Computed values

We ran rigid-ion Morse (force field) on Zn2TiSnO6 (R3) (+1% uniaxial strain along [0001]) and found that its volume is 10.6 Å³ per atom.
When BaSrZr2O6 (Amm2) is calculated with DFT (r2SCAN), the calculated smallest direct gap is 4.104 eV.
When GeSi3O8 (Cmmm) (-1.5% uniaxial strain along [010]) is calculated with DFT (r2SCAN), the calculated smallest direct gap is 4.489 eV.
We ran DFT (PBEsol) on Ti2GeSi3 (C2) and found that its lattice constant a is 4.821 Å, its lattice constant b is 8.270 Å, its lattice constant c is 4.911 Å, its density is 4.918 g/cm³, its mean distance to the nearest neighbour is 2.546 Å and its β of the conventional cell is 119.4 °.